DFT results

According to DD-RSH-CAM, the point defect Ag_Hf in 1T-hafnium disulfide has a d_min(Ag–S), q = -2 of 2.57 Å, an off-center distance of the Ag dopant, charge state -2 of 0.00 Å, a d_min(Ag–S), q = -3 of 2.72 Å and an off-center distance of the Ag dopant, charge state -3 of 0.02 Å.